Computed values

When Ti<sub>2</sub>B<sub>2</sub>C in P6<sub>3</sub>/mmc is calculated with GGA-PBEsol, the formation energy per atom is -1.03 eV atom⁻¹.
We ran r²SCAN on TiVP in Pnma and found that its formation energy per atom is -1.18 eV atom⁻¹.
We ran r²SCAN+rVV10 on MgGaCl3 in R3m and found that its formation energy per atom is -1.60 eV atom⁻¹.
When Mg<sub>2</sub>SbN<sub>3</sub> in C2/c is calculated with r²SCAN, the formation energy per atom is -0.50 eV atom⁻¹.
We ran r²SCAN on Th<sub>3</sub>RhAl<sub>5</sub> in P-62m and found that its formation energy per atom is -0.61 eV atom⁻¹.
We ran r²SCAN+rVV10 on SrMg<sub>2</sub>Sn<sub>2</sub> in P4/nmm and found that its formation energy per atom is -0.51 eV atom⁻¹.
When LiZn<sub>2</sub>BO<sub>4</sub> in Pc is calculated with r²SCAN, the formation energy per atom is -2.08 eV atom⁻¹.
We ran GGA-PBE on CaRhAlSi<sub>2</sub> in P4/nmm and found that its formation energy per atom is -0.62 eV atom⁻¹.
We ran r²SCAN+rVV10 on MgB in P6<sub>3</sub>/mmc and found that its formation energy per atom is -0.13 eV atom⁻¹.
We ran GGA-PBEsol on LuNiZnIn<sub>4</sub> in P4/mmm and found that its formation energy per atom is -0.29 eV atom⁻¹.
When NaCdF3 in R3c is calculated with r²SCAN+rVV10, the formation energy per atom is -2.68 eV atom⁻¹.
We ran r²SCAN on ScIrTe in F-43m and found that its formation energy per atom is -1.02 eV atom⁻¹.
When Li4CeSi2 in R-3m is calculated with r²SCAN+rVV10, the formation energy per atom is -0.37 eV atom⁻¹.
We ran r²SCAN on Li<sub>4</sub>Cu<sub>2</sub>NiO<sub>5</sub> in C2/m and found that its formation energy per atom is -1.42 eV atom⁻¹.
When Na2POS2 in C2/m is calculated with r²SCAN+rVV10, the formation energy per atom is -1.39 eV atom⁻¹.
When Si2H in R-3m is calculated with HSE06+D3, the formation energy per atom is 0.05 eV atom⁻¹.
When YIn<sub>2</sub> in Imma is calculated with r²SCAN, the formation energy per atom is -0.56 eV atom⁻¹.
We ran r²SCAN+rVV10 on Cs<sub>2</sub>TiNiH<sub>6</sub> in P4/mmm and found that its formation energy per atom is -0.08 eV atom⁻¹.
When Lu<sub>3</sub>Ru<sub>3</sub>GeAs<sub>2</sub> in P3m1 is calculated with r²SCAN, the formation energy per atom is -0.51 eV atom⁻¹.
When SrDyTlPb in P4mm is calculated with r²SCAN, the formation energy per atom is -0.54 eV atom⁻¹.
We ran r²SCAN on SrAlSn in P3m1 and found that its formation energy per atom is -0.50 eV atom⁻¹.
We ran r²SCAN+rVV10 on La<sub>5</sub>ZrIn<sub>2</sub> in P4/mmm and found that its formation energy per atom is -0.33 eV atom⁻¹.
We ran r²SCAN on YPdIn in P-62m and found that its formation energy per atom is -0.90 eV atom⁻¹.
We ran r²SCAN on Pb<sub>2</sub>BrCl<sub>3</sub> in R3m and found that its formation energy per atom is -1.29 eV atom⁻¹.
We ran r²SCAN on CaPt in P6<sub>3</sub>/mmc and found that its formation energy per atom is -0.97 eV atom⁻¹.
We ran r²SCAN+D4 on Hg2SO4 in Pmma and found that its formation energy per atom is -1.07 eV atom⁻¹. Experimentally, Hg2SO4 (P2/c) has a formation enthalpy of -741.99 kJ/mol (298 K).
When YPtH<sub>3</sub> in Pm-3m is calculated with GGA-PBEsol, the formation energy per atom is -0.57 eV atom⁻¹.
When Ba<sub>2</sub>BiVO<sub>6</sub> in R-3 is calculated with r²SCAN+rVV10, the formation energy per atom is -2.58 eV atom⁻¹.
When CsScTe<sub>2</sub> in P6<sub>3</sub>/mmc is calculated with r²SCAN+rVV10, the formation energy per atom is -1.49 eV atom⁻¹.
When Mg<sub>2</sub>In<sub>3</sub>Sb<sub>4</sub>Cl in I-4m2 is calculated with HSE, the formation energy per atom is -0.48 eV atom⁻¹.
We ran rVV10 on ZrCl3 in P63/mcm and found that its formation energy per atom is -1.95 eV atom⁻¹. Experiment gives ZrCl3 (phase not stated) a formation enthalpy of -179 kcal/mol (single crystal, 298.15 K).
We ran r²SCAN on K<sub>2</sub>Si<sub>2</sub>O<sub>5</sub> in Cc and found that its formation energy per atom is -2.73 eV atom⁻¹. In experiments on it, the formation enthalpy is -2508.7 kJ/mol (monoclinic, 298 K).